At the r2SCAN+rVV10 level, a free-standing (010) film of 2 cation layers cut from polar orthorhombic (Pca21) HfO2 (polar axis c, with 2 H2O taken up on each face per 26 Å² cell) (remark: not checked against measurements) shows a mean cation Bader charge in cation layer 1 (counted from the surface, mean of both faces) of 2.66 e.